Computed values

r2SCAN run on Y8Cu7MgO20 (space group P1) finished: effective density of valence states at 300 K = 4.8e+20 per cm³, distance to the next valence band of its spin = 0.01 eV, distance to the valence top of the other spin = 0.01 eV
r2SCAN+U run on Li4MnTaO6 (space group C2) finished: effective density of valence states at 300 K = 6.7e+19 per cm³, distance to the next valence band of its spin = 1.54 eV, distance to the valence top of the other spin = 1.82 eV
r2SCAN run on Sr2PdPuO6 (space group R-3) finished: effective density of valence states at 300 K = 2.4e+19 per cm³, distance to the next valence band of its spin = 0.16 eV, distance to the valence top of the other spin = 1.34 eV
r2SCAN+U run on CsCr(AsO4)2 (space group C2/m) finished: effective density of valence states at 300 K = 2.6e+20 per cm³, distance to the next valence band of its spin = 0.17 eV, distance to the valence top of the other spin = 0.20 eV
r2SCAN run on AgPuO(PO4) (space group C2/c) finished: effective density of valence states at 300 K = 7.7e+20 per cm³, distance to the next valence band of its spin = 0.19 eV, distance to the valence top of the other spin = 0.92 eV
r2SCAN run on Ac6CmO12 (space group R-3) finished: effective density of valence states at 300 K = 1.2e+21 per cm³, distance to the next valence band of its spin = 0.00 eV, distance to the valence top of the other spin = 0.03 eV
r2SCAN+U+rVV10 run on TlMoH2Cl8 (space group P-1) finished: effective density of valence states at 300 K = 8.7e+19 per cm³, distance to the next valence band of its spin = 0.50 eV, distance to the valence top of the other spin = 0.60 eV
r2SCAN+U run on Co3Se4O10Cl2 (space group C2/m) finished: effective density of valence states at 300 K = 1.2e+20 per cm³, distance to the next valence band of its spin = 0.07 eV, distance to the valence top of the other spin = 0.09 eV
r2SCAN run on GaAl2CrS6 (space group C2/c) finished: effective density of valence states at 300 K = 5.6e+19 per cm³, distance to the next valence band of its spin = 0.20 eV, distance to the valence top of the other spin = 0.01 eV
r2SCAN+U run on Ce3PuO4Cl4 (space group P4mm) finished: effective density of valence states at 300 K = 1e+21 per cm³, distance to the next valence band of its spin = 0.14 eV
r2SCAN run on Na2ZnRh2O6 (space group C2/m) finished: effective density of valence states at 300 K = 4.6e+19 per cm³, distance to the next valence band of its spin = 0.30 eV, distance to the valence top of the other spin = 0.32 eV
r2SCAN run on Li4PtCrO6 (space group C2) finished: effective density of valence states at 300 K = 1e+20 per cm³, distance to the next valence band of its spin = 0.13 eV, distance to the valence top of the other spin = 0.29 eV
r2SCAN+U run on Ca2MnPuO6 (space group R-3) finished: effective density of valence states at 300 K = 1.7e+20 per cm³, distance to the next valence band of its spin = 0.09 eV, distance to the valence top of the other spin = 1.84 eV
r2SCAN+rVV10 run on CsBiCuCl6 (space group C2) finished: effective density of valence states at 300 K = 9.1e+20 per cm³, distance to the next valence band of its spin = 0.00 eV, distance to the valence top of the other spin = 0.01 eV
r2SCAN run on KGd(CO3)F2 (space group Fddd) finished: effective density of valence states at 300 K = 7.9e+20 per cm³, distance to the next valence band of its spin = 0.00 eV, distance to the valence top of the other spin = 0.04 eV
r2SCAN+U run on YMnCrO6 (space group P-31c) finished: effective density of valence states at 300 K = 6.5e+20 per cm³, distance to the next valence band of its spin = 0.00 eV, distance to the valence top of the other spin = 0.87 eV